First-principles data

Task: estimate the optB88-vdW result for a neutral Rh vacancy (V_Rh) in BaCaRh2Ge2 (space group #99) (24-atom supercell, elemental reference states).
Answer: formation energy 1.5 eV

Q: What does DFT-HSE06 give for a neutral Zr vacancy (V_Zr) in ZrTiSi (space group #157) (27-atom supercell, elemental reference states) (remark: doubtful: it includes the strain energy of another functional's geometry)?
A: The formation energy is 5.1 eV.

Q: What does rev-vdW-DF2 give for a neutral Mg vacancy (V_Mg) in MgSn3 (space group #139) (Mg-rich environment, 32 atoms per supercell) (remark: doubtful)?
A: The formation energy is 0.3 eV.

Task: estimate the DFT-r2SCAN result for a neutral Al vacancy (V_Al) in CaMgZn2Al (space group #119) (25-atom supercell, elemental reference states).
Answer: formation energy 1.5 eV

Q: What does DFT-HSE06 give for a neutral Te vacancy (V_Te) (next to 3 Be and 1 Zn) in MgBeZnTe3 (space group #156) (24-atom supercell, elemental reference states)?
A: The formation energy is 3.6 eV.

Task: estimate the DFT-r2SCAN result for a neutral Al vacancy (V_Al) (site 3 of 4) in GaAl4N5 (space group #8) (50-atom supercell, elemental reference states).
Answer: formation energy 9.4 eV

Task: estimate the rVV10 result for a neutral Pt vacancy (V_Pt) (site 4 of 5) in Pt5S4Se5Te (space group #156) (45-atom supercell, elemental reference states).
Answer: formation energy 2.7 eV

Task: estimate the optB88-vdW result for a neutral Si self-interstitial (Si_i) in Ti5GeSi2 (space group #40) (32-atom supercell, elemental reference states) (remark: doubtful: it includes the strain energy of another functional's geometry).
Answer: formation energy -0.2 eV

Q: What does r2SCAN+SOC give for a neutral Ga vacancy (V_Ga) (5-fold site) in Ca2Ir4Ga3Sn (space group #115) (30-atom supercell, elemental reference states) (remark: doubtful: it includes the strain energy of another functional's geometry)?
A: The formation energy is 3.1 eV.

Q: What does DFT-r2SCAN give for the neutral Cu interstitial (Cu_i) in CsIrS2 (space group #194) (32-atom supercell, elemental reference states) (remark: doubtful)?
A: The formation energy is 3.3 eV.

Task: estimate the DFT-PBEsol result for a neutral S vacancy (V_S) in AuAlS2 (space group #166) (64-atom supercell, elemental reference states).
Answer: formation energy 2.1 eV

Q: What does DFT-r2SCAN give for a neutral Se vacancy in CuGaSnSe4 (space group I-4) (35-atom cell, from the pure elements)?
A: The formation energy is 1.9 eV.

Task: estimate the vdW-DF2 result for neutral Sc on the Ge site (Sc_Ge) in Sc3FeIn3Ge2 (space group #157) (27-atom supercell, elemental reference states) (remark: doubtful: it includes the strain energy of another functional's geometry).
Answer: formation energy 2.9 eV

Q: What does r2SCAN+SOC give for neutral Nb on the Hf site (Nb_Hf) (site 2 of 3) in Hf3Ta2NbN6 (space group #156) (48-atom supercell, elemental reference states) (remark: doubtful: it includes the strain energy of another functional's geometry)?
A: The formation energy is 1.0 eV.

Task: estimate the PET-OMAD-S (machine-learned potential) result for a neutral W self-interstitial (W_i) in W4MoS7Se3 (space group #8) (30-atom supercell, elemental reference states) (remark: doubtful: it includes the strain energy of another functional's geometry).
Answer: formation energy 3.5 eV

Q: What does rVV10 give for a neutral S vacancy (site 1 of 3) in WMo3S6Te2 (space group P-6m2) (36-atom cell, from the pure elements)?
A: The formation energy is 3.2 eV.

Q: What does r2SCAN+SOC give for a neutral Nb vacancy (V_Nb) (site 2 of 3) in Ta5Nb3C2N2 (space group #156) (48-atom supercell, elemental reference states)?
A: The formation energy is 3.1 eV.

Q: What does DFT-r2SCAN give for a neutral O vacancy (Vac_O) (site 4 of 5) in Ca2VMnO7 (space group #8) (33-atom supercell, elemental reference states)?
A: The formation energy is 2.3 eV.

Q: What does r2SCAN-L give for a neutral S vacancy in 2H-CrS2 (space group P63/mmc) (24-atom cell, Cr-rich) (remark: doubtful: it includes the strain energy of another functional's geometry)?
A: The formation energy is 0.8 eV.

Task: estimate the vdW-DF2 result for the neutral H interstitial (H_i) in Ba2YAg3Bi4 (space group #115) (30-atom supercell, elemental reference states) (remark: doubtful: it includes the strain energy of another functional's geometry).
Answer: formation energy -0.5 eV

Q: What does MACE-MPA-0 (machine-learned potential) give for a neutral Sn-on-Si antisite (site 5 of 6) in SnGe9Si6 (space group R3m) (48-atom cell, from the pure elements)?
A: The formation energy is 0.3 eV.

Task: estimate the r2SCAN+D3(BJ) result for a neutral Pd self-interstitial (Pd_i) in Y3PdZn3Si2 (space group #157) (27-atom supercell, elemental reference states).
Answer: formation energy 1.3 eV

Task: estimate the PET-MAD-S 1.6 (machine-learned potential) result for a neutral Ag vacancy (V_Ag) (site 3 of 3) in Pt3Ag5 (space group #166) (Pt-rich environment, 32 atoms per supercell).
Answer: formation energy 0.9 eV

Task: estimate the HSE06+D3(BJ) result for a neutral Mg vacancy (site 2 of 2) in Mg2Sn3ZnO6 (space group Pm) (24-atom cell, from the pure elements) (remark: doubtful: it includes the strain energy of another functional's geometry).
Answer: formation energy 6.0 eV

Task: estimate the PET-OMAD-S (machine-learned potential) result for a neutral In vacancy (V_In) (3-fold site) in indium(I) sulfide (space group #166) (In-rich environment, 24 atoms per supercell).
Answer: formation energy 0.2 eV

Task: estimate the MACE-MPA-0 (machine-learned potential) result for neutral Sr on the Y site (Sr_Y) (6-fold site) in SrCaY4S8 (space group #160) (28-atom supercell, elemental reference states).
Answer: formation energy 1.3 eV

Task: estimate the DFT-PBEsol result for a neutral La vacancy (V_La) (next to 2 Ir) in La5IrGa2 (space group #55) (32-atom supercell, elemental reference states).
Answer: formation energy 1.9 eV

Q: What does vdW-DF-C09 give for a neutral F interstitial in BaIrRhO6 (space group P312) (27-atom cell, from the pure elements) (remark: doubtful: it includes the strain energy of another functional's geometry)?
A: The formation energy is -1.5 eV.

Q: What does rVV10 give for a neutral Sn vacancy (V_Sn) (site 2 of 3) in Ti2Sn3SSe9 (space group #1) (30-atom supercell, elemental reference states)?
A: The formation energy is 2.5 eV.

Task: estimate the MACE-MPA-0 (machine-learned potential) result for a neutral Sn interstitial in ZrSn2O6 (space group P-31m) (27-atom cell, from the pure elements).
Answer: formation energy 4.9 eV

Q: What does DFT (LDA) give for a neutral Mg vacancy in MgAu5Ag2 (space group C2/m) (32-atom cell, from the pure elements) (remark: doubtful: it includes the strain energy of another functional's geometry)?
A: The formation energy is 3.1 eV.

Task: estimate the DFT-r2SCAN result for a neutral Zn vacancy in CsCuZnSe2 (space group Cmme) (30-atom cell, from the pure elements).
Answer: formation energy 2.3 eV